Calculated properties

Q: What does TASK give for an O vacancy with added 2 H near the interface of SiO2 on the polar faces of Al0.25Ga0.75N (1.0 Å into the amorphous SiO2 from interface 1, the metal face, (0001), of Al0.25Ga0.75N against SiO2) (remark: one site in one model; a metastable level in HSE06; the same calculation in HSE06 missed its lab check)?
A: The transition level above valence band of Al0.25Ga0.75N (+2/+1) is 2.93 eV and the transition level above valence band of Al0.25Ga0.75N (+1/0) is 0.35 eV.